{"compound": "AlF3", "system": "recoiling Al atom, α-AlF3 structure, bonded to 6 F, 176-atom cell at 0 K, kicked about 3° off [0001], 52° from pointing at a bonded neighbour, on a line that passes 1.4 Å from the F atom 1.1 Å ahead, one trajectory after a recoil of 9.09 eV", "method": "r2SCAN molecular dynamics", "distance of the struck atom from its site (at 4.09 fs) [Å]": 0.32, "distance of the struck atom from its site (at 5.49 fs) [Å]": 0.42, "distance of the struck atom from its site (at 8.33 fs) [Å]": 0.61, "distance of the struck atom from its site (at 11.43 fs) [Å]": 0.78, "distance of the struck atom from its site (at 17.04 fs) [Å]": 1.02, "distance of the struck atom from its site (at 24.65 fs) [Å]": 1.23}